Simulation summary

LDA on r2SCAN+rVV10 geometries run on Mg dopant on the Hf site at the 180° (100) domain wall in orthorhombic Pca2_1 HfO2, tetragonal component reversed, polar layers kept in register, charge -2, site (0, 0, 0) in fractional coordinates of the non-polar parent cell, 51 Å² of wall for each defect, switching path with O crossing the cation plane (remark: not checked against measurements) finished: energy barrier for moving the defect-free domain wall over the same wall area = 0.124 eV
r2SCAN+rVV10 run on O-vacancy defect near the SiO2/Si0.25Ge0.75(001) interface, Si0.25Ge0.75 strain-free, 1.4 Å into the amorphous SiO2 from interface 1, total charge 0, reaction: Si-Si + H2 → Si-H + H-Si (remark: one path at one site in one model; the reactants have a lower arrangement; not checked against measurements) finished: activation energy of the forward reaction = 2.54 eV
r²SCAN run on monoclinic HfO2 (P2_1/c, no. 14), Mg–Ti defect pair (MgHf–TiHf), minimum-energy configuration at every charge state (remark: not checked against measurements) finished: relaxation volume of the defect with charge 0 = -5.0 Å^3, slope of the defect formation energy versus biaxial strain in the (001) plane (tensile positive) for charge state 0 = 131 meV/%, strain coefficient of the formation energy for uniaxial stress along [100], tension positive, charge state q = 0 = 21 meV/%
HSE06 run on Si2=N• dangling bond near the Si3N4/polar Al0.25Ga0.75N interfaces, 4.8 Å into the amorphous Si3N4 from interface 2, the N face, (000-1), of Al0.25Ga0.75N against Si3N4, total charge +1, reaction: N-H + H on an anion → bare N + H2 (remark: one path at one site in one model; the path dips below its start; not checked against measurements) finished: initial state energy (EIS) with respect to the isolated neutral DB, gaseous H2 and a hole at the Al0.25Ga0.75N valence band edge = -5.00 eV
optB88-vdW//rev-vdW-DF2 run on dissociation of adsorbed Ni(CH2CHCH2)2 into Ni(CH2CHCH2)(CH2CHCH)* and H* on Al-terminated NiAl(100) (remark: this method puts whole depositions too far uphill) finished: energy of reaction with all species adsorbed separately = -0.82 eV
HSE06 (partly with r2SCAN force constants) + T-matrix and Boltzmann transport run on 4H-SiC, Cr interstitial (Cr_i), 4H polytype, Q = +1 e, 1 unpaired electron(s), no phonon scattering by free carriers, 1×10²⁰ cm⁻³ of the defect (remark: the same calculation in r2SCAN missed its lab check on dopants that give free carriers; the defect's scattering is probably a little low; leaves out scattering by the defect's spin or reorientation) finished: average phonon-defect scattering rate at 2 THz = 0.29 ns⁻¹, average phonon-defect scattering rate at 3 THz = 1.6 ns⁻¹, average phonon-defect scattering rate at 4 THz = 5.5 ns⁻¹, average phonon-defect scattering rate at 6 THz = 34 ns⁻¹, average phonon-defect scattering rate at 8 THz = 120 ns⁻¹, average phonon-defect scattering rate at 12 THz = 120 ns⁻¹
CCSD(T)//ωB97X-D3(BJ) run on gas-phase dissociative ionization e⁻ + InMe3(SMe2) → InMe2(SMe2)⁺ + CH3 + 2 e⁻ (remark: not checked against measurements) finished: reaction threshold energy from thermochemistry at 0 K = 7.89 eV
LAK on r2SCAN geometries run on amorphous In-Ga-Zn oxide (In:Ga:Zn = 1:3:2), O atom (bonded to 1 Ga and 2 Zn; 1.85 Å from the defect) at interstitial H (charge +1; as a hydroxyl; nearest metals Zn at 2.2 Å, Zn at 2.4 Å, In at 2.6 Å, Zn at 2.6 Å and Ga at 2.9 Å) (remark: such values missed their lab check; a learned potential made the glass) finished: ¹⁷O quadrupolar coupling constant C_Q = 5.19 MHz
r2SCAN+rVV10 run on a free-standing (001) film of 6 cation layers cut from polar orthorhombic (Pca21) Hf0.5Zr0.5O2, polar axis c, Hf and Zr in alternate planes, 1×2 cell, with 2 × (OH⁻ added on the positive face and H⁺ added on the negative face), doped with 2 Sm for Hf and 1 O vacancy per 53 Å² cell, dopants in the outermost cation layer at the polarization's positive face (remark: not checked against measurements; includes a lasting rearrangement of the host) finished: energy of solution of Sm from cubic bixbyite Sm2O3, releasing monoclinic HfO2 = -0.537 eV per Sm
r2SCAN on HSE06 geometries run on sapphire (Al2O3), Ta on the Al site (TaAl), charge -1, spin 3/2, about C3 symmetry, nucleus: O with 3 Al at 1.81 to 1.99 Å and 1 Ta at 2.16 Å, 2.16 Å from the atom with the most spin, mean of 3 alike finished: CQ(¹⁷O) = 2.33 MHz, spin density integrated over the atom's Voronoi cell = 0.093 electrons
r²SCAN run on a-Ga-Zn-O (cation ratio Ga:Zn = 2:1), O atom (bonded to 2 Ga and 2 Zn; 2.72 Å from the defect) at an O vacancy holding two H (charge +2; as one H on metal and a hydroxyl; the missing O was bonded to 2 Ga and 1 Zn; nearest metals Ga at 1.7 Å, Zn at 2.0 Å, Ga at 2.5 Å, Zn at 2.9 Å and Ga at 3.1 Å) (remark: such values missed their lab check; a learned potential made the glass; includes a lasting rearrangement of the glass) finished: ¹⁷O quadrupolar coupling constant C_Q = -4.14 MHz, asymmetry parameter of the nuclear quadrupole interaction = 0.32
r2SCAN ΔSCF run on amorphous In-Zn oxide (In:Zn = 1:1), metal with a share of the trapped electrons at interstitial H (charge -1; with two electrons trapped on metals) (remark: not checked against measurements; a learned potential made the glass; without the cell's charged background, about 0.2 eV higher per unit of positive charge; most sites may ionize in a larger cell; some sites aren't minima in HSE06; most sites include a lasting rearrangement of the glass; most sites are probably less stable than at charge +1) finished: avg. ΔBE(In 3d) (38 In sites, vs. mean In BE of the defect-free film) = -0.37 eV, lowest In 3d chemical shift from the mean indium binding energy in the defect-free film (38 sites where the atom is indium) = -0.98 eV, XPS binding-energy shift of In 3d from the indium average in the defect-free film (highest value among 38 sites where the probed atom is In) = 0.06 eV, In 3d XPS binding-energy shift from the element's average in the defect-free film (mean over the 12 sites 3-fold coordinated by O) = -0.41 eV, In 3d XPS binding-energy shift from the element's average in the defect-free film (mean over the 19 sites 4-fold coordinated by O) = -0.35 eV, In 3d XPS binding-energy shift from the element's average in the defect-free film (mean over the 7 sites 5-fold coordinated by O) = -0.34 eV
LAK on r2SCAN geometries run on wurtzite CdSe (P63mc) with In on 2.78% of the Cd sites (4.9×10²⁰ cm⁻³), periodic array of neutral dopants, at the undoped r2SCAN+rVV10 lattice, no spin-orbit coupling (remark: the same calculation in HSE06 missed its lab check) finished: Moss–Burstein shift from rigid-band filling of the pure host to the same electron concentration = 1.159 eV, rigid-band conductivity effective mass of the pure host at the same free-electron density = 0.337 m_e, unscreened intraband plasma energy ħω_p of the dopant-free host with the Fermi level rigidly shifted to the same electron density = 1.41 eV
harmonic transition-state theory on rev-vdW-DF2 run on the reaction SiH2I2* → SiHI2* + H* on Si-terminated TaSi2(10-12) precovered with 6.5 I per nm², 1.53 nm² cell (remark: this method missed its lab check on clean surfaces' barriers; the surface itself rearranges; the layer rearranges into a higher form than its reference, and a lower one may exist; the barrier may be far too high, as the path may not begin at the reactant's lowest pose; the search may have missed a lower arrangement of the layer; a lower path, on which other bonds change too, may exist) finished: base-10 logarithm of the per-site reverse rate constant in s⁻¹ at 300 °C and unit coverages = 0.3
HSE06 on r2SCAN geometries run on amorphous 1:4:1 indium-gallium-zinc oxide, O atom (neighbours Ga at 1.87 Å (which has 4 O), Ga at 1.92 Å (4 O), Ga at 1.93 Å (3 O); 2.7 Å from the defect) at an O vacancy holding one H (charge 0; as H on metal; the missing O was bonded to 1 In and 2 Ga; nearest metals Ga at 1.7 Å, In at 2.2 Å, Ga at 2.9 Å, Ga at 3.2 Å and Ga at 3.6 Å) (remark: not checked against measurements; a learned potential made the glass; it may ionize in a larger cell; this form is never the stable one in HSE06) finished: oxygen-17 isotropic hyperfine coupling (HFC) = -157 MHz, principal ¹⁷O hyperfine coupling constant of smallest magnitude = -142 MHz, intermediate-magnitude principal component of the oxygen-17 hyperfine interaction = -144 MHz, principal ¹⁷O HFCC (largest in magnitude) = -186 MHz
r²SCAN run on amorphous In-Zn oxide (In:Zn = 1:3), O atom (bonded to 2 In and 2 Zn; 2.53 Å from the defect) at an O vacancy with one H 3.4 Å away (charge -1; as H on metal; the missing O was bonded to 3 In and 1 Zn; the metals nearest to the vacant site are In at 1.7 Å, Zn at 2.0 Å, Zn at 2.2 Å, Zn at 2.7 Å and Zn at 3.0 Å) (remark: not checked against measurements; a learned potential made the glass; it may ionize in a larger cell; metals trap two of the electrons, and in HSE06 such forms are almost never as stable as charge +1; without the cell's charged background, about 0.2 eV higher per unit of positive charge; with the core hole its sign may differ) finished: initial-state O 1s binding energy relative to the average for oxygen in the defect-free film = 0.03 eV, initial-state O 1s core-level shift (CLS) from the same atom's binding energy in the pristine structure = -0.42 eV
r²SCAN run on amorphous 1:3:6 indium-gallium-zinc oxide, O atom (bonded to 2 Ga and 2 Zn; 3.07 Å from the defect) at an O vacancy holding one H (charge -1; as H on metal; the missing O was bonded to 2 Ga and 1 Zn; nearest metals Ga at 1.7 Å, Zn at 1.9 Å, Ga at 2.5 Å, Zn at 3.2 Å and Ga at 3.3 Å) (remark: such values missed their lab check; a learned potential made the glass; it may ionize in a larger cell; metals trap two of the electrons, and in HSE06 such forms are almost never as stable as charge +1) finished: ¹⁷O quadrupolar coupling constant C_Q = 2.61 MHz, asymmetry parameter of the nuclear quadrupole interaction = 0.88
HSE06 run on hexagonal BN, N–vacancy defect pair (NB–VB), at the measured lattice, charge 0, spin 1/2, about Cs symmetry, nucleus: N with 3 N at 1.23 to 1.39 Å, part of the defect, 3.92 Å from the atom with the most spin finished: ¹⁴N isotropic hyperfine coupling constant = -0.61 MHz, dipolar hyperfine coupling T of ¹⁴N (A∥ = A_iso + 2T) = 0.19 MHz, ¹⁴N quadrupole coupling constant e²qQ/h = 1.52 MHz, nuclear quadrupole coupling asymmetry η = 0.03, spin density integrated over the atom's Voronoi cell = -0.002 electrons, atomic p spin population ρp (PAW sphere) = -0.001 electrons
HSE06 on r2SCAN+rVV10 geometries run on Hf0.5Zr0.5O2:Eu (Pca2₁, 12.5% cation-site substitution, 3.12% of O sites vacant for charge balance), stress-free, single Hf14Zr14Eu4O62 special quasirandom structure, collective polarization reversal through the Pbcm intermediate with oxygen crossing the cation planes (remark: not checked against measurements) finished: ΔEsw (switching barrier) = 188.3 meV per formula unit
RPBE//r2SCAN+rVV10 run on GaP(001)-2×2:H, neutral Si atom on P's site, one H adsorbed on each dimer, 1.18 nm² slab cell (remark: r2SCAN+rVV10 missed its lab check) finished: segregation energy from the ninth atomic layer to the top atomic layer (a covered site) (negative if favourable) = -0.97 eV, segregation energy from the ninth atomic layer to the top atomic layer (a threefold site next to one anion) (negative if favourable) = -0.39 eV, segregation energy from the ninth to the third atomic layer (negative if favourable) = -0.52 eV, segregation energy E(atomic layer 5) − E(atomic layer 9) = -0.04 eV, E_seg from atomic layer 9 to atomic layer 7 (negative if favourable) = -0.07 eV
rev-vdW-DF2 run on Cl abstraction from ZrCl4* by adsorbed Al(CH3CH(CH2)CH3)2, giving Al(CH3CH(CH2)CH3)2Cl* and ZrCl3*, on D023-structured ZrAl3(110) with Al termination (remark: this method missed its lab check; further bonds break past the saddle) finished: ΔE‡ from the separately adsorbed reactants = 1.05 eV
optB88-vdW on rev-vdW-DF2 geometries run on pristine (110) facet of Cu, ordered monolayer of the thiol C10H5F17S (R-SH → RS* + ½ H2, R = 1H,1H,2H,2H-perfluorodecyl), 3.19 molecules per square nanometre, with 2 in the computational cell (remark: this kind of calculation missed its lab check; without the metal adatoms that real thiolates bind; such changes were mostly too negative; noisy by about 0.05 eV; a thicker slab binds a little more weakly) finished: work function shift relative to the uncoated surface = 0.73 eV
r²SCAN run on Ni2Al3 (P-3m1), interstitial S, most stable site, S takes a site of Ni and pushes that atom out, S next to 7 Al, host Ni displaced off the lattice sites finished: shortest S-Al interatomic distance = 2.18 Å, S offset from the closest perfect-lattice Ni position (a vacancy) = 0.56 Å
r2SCAN ΔSCF on r2SCAN+rVV10 geometries run on clean C54 TiSi2(001) surface, Cl atom (bonded to Ti of the surface; one of 3 alike) of reacted PCl3 (split into P (on Si and Ti) and 3 × Cl (on Ti)), adsorbate coverage of 0.64 per nm² (remark: not checked against measurements; the thin slab distorts; the surface is metastable, as it has a lower form; other products may be lower) finished: BE(Cl 2p3/2) + Φ(adsorbate-free surface) − BE(Cl 2p3/2, Cl bonded to P in PCl3 gas) = -4.81 eV, Cl 2p3/2 BE shift, initial-state part (adsorbate-free surface WF added, reference: Cl bonded to P in gas-phase PCl3) = -2.10 eV, electronic relaxation part of the work-function-corrected chlorine 2p3/2 XPS shift vs. Cl attached to P in PCl3 vapour (Φ of the adsorbate-free surface added) = -2.71 eV
r2SCAN+rVV10 run on single Sb atom adsorbed on Mo(100) (remark: not checked against measurements; the slab's magnetism may be an artefact) finished: E_ads (vs. isolated atom, negative = bound) = -5.484 eV
PBEsol on HSE06 geometries run on cubic Y2O3 (Ia-3), Mn on Y's site, charge -1, spin 5/2, on the Y site with 6 O at a mean 2.28 Å, about S6 symmetry, nucleus: Mn with 6 O at 2.30 Å, part of the defect and with the most spin finished: spin density integrated over the atom's Voronoi cell = 4.592 electrons
r2SCAN+rVV10 run on tetragonal-phase (P4mm) KNbO3(001) with SrO-terminated SrMoO3(001) top and bottom contacts shorted together, 17 cation planes thick, ending in NbO2, cubic perovskite SrMoO3 strained to fit the film, started as one domain, polarity named as it started (remark: not checked against measurements; the film split into two opposed domains, so its polarization and field are only means; sensitive to the k-mesh; carriers spilled into the film in r2SCAN+rVV10, so barriers and fields reflect a pinned band edge, not the interface; rough, as the potential in the film isn't linear) finished: electric flux density D at mid-thickness of the film = 10.4 μC cm⁻²
r²SCAN run on amorphous In-Ga-Zn oxide (In:Ga:Zn = 3:1:2), Ga atom (bonded to 4 O; 2.90 Å from the defect) at an O vacancy holding two H (charge 0; as two H on metals; the missing O was bonded to 1 In and 2 Zn; nearest metals Zn at 2.0 Å, In at 2.0 Å, Zn at 2.3 Å, In at 3.2 Å and Ga at 3.5 Å) (remark: such values missed their lab check; a learned potential made the glass) finished: quadrupole interaction constant C_Q of the ⁷¹Ga nucleus = 12.0 MHz, asymmetry parameter of the nuclear quadrupole interaction = 0.20
rev-vdW-DF2 run on reaction Ir(acac)3(g) + 5/4 CH3OH(g) → Ir(s) + 4 CH3CHO(g) + 5/2 C2H4(g) + 13/4 CO(g), acac: acetylacetonate (remark: this method missed its lab check, putting depositions too far uphill) finished: electronic energy of reaction = 6.28 eV, free energy of reaction, ΔGr, at 200 °C and a partial pressure of 1 bar for each gas = -0.56 eV, free energy of reaction, ΔGr, at 300 °C and a partial pressure of 1 bar for each gas = -1.82 eV, free energy of reaction, ΔGr, at 400 °C and a partial pressure of 1 bar for each gas = -3.07 eV
LAK on r2SCAN geometries run on amorphous Ga-Zn oxide (Ga:Zn = 1:1), O atom (of a hydroxyl; neighbours Zn at 1.99 Å (which has 4 O), Zn at 2.01 Å (4 O), Zn at 2.18 Å (3 O); H at 0.992 Å; 0.99 Å from the defect) at interstitial H (charge -1; as a hydroxyl; nearest metals Zn at 2.3 Å, Zn at 2.5 Å, Zn at 2.6 Å, Zn at 2.6 Å and Ga at 2.8 Å) (remark: such values missed their lab check; a learned potential made the glass; metals trap two of the electrons; the sign means little, as η is near 1) finished: ¹⁷O quadrupolar coupling constant C_Q = -4.47 MHz, asymmetry parameter of the nuclear quadrupole interaction = 0.95
rev-vdW-DF2 on r2SCAN+rVV10 geometries run on Si4O5N2 with an amorphous structure, reaction Si-O + HBr → Si-Br + H-O of one molecule with one Si-O bond, attack on Si bonded to 2 O and 2 N, cleaving one 1.62 Å bond to O that bridges 2 Si at 132°, site chosen for low TS energy (remark: barely checked against measurements; a learned potential made the glass; probably about 0.2 eV too low, to judge by coupled cluster on molecules; the attacked bond doesn't fully break) finished: energy of the transition state with respect to the separated reactants (free molecule and glass) = 0.53 eV, E_act with respect to the molecule's most favorable state next to the bond = 0.87 eV
PBEsol run on In_3 on bare Si(100)-p(2×2) featuring buckled surface dimers, no passivation, no chemical reaction with the support (remark: the same calculation in r2SCAN+rVV10 missed its lab check) finished: energy change on going from the flat-lying to the heaped or upright form = 1.65 eV